Simulation summary

According to r2SCAN, SnAl2InLa2 (#44) has a net magnetic moment μ of 0.00 μB/atom.

At the r2SCAN level, Sn2PbGeS4 (#26) shows a hole effective mass in the heaviest direction of 1.36 m₀, a VB1–VB2 splitting at the VBM of 0.42 eV, a minimum energy separation to the next conduction band for states near the CBM of 0.14 eV, a smallest separation ΔE_min to the next band for near-edge hole states of 0.19 eV and a max(me*, mh*) over all directions of 1.36 m₀.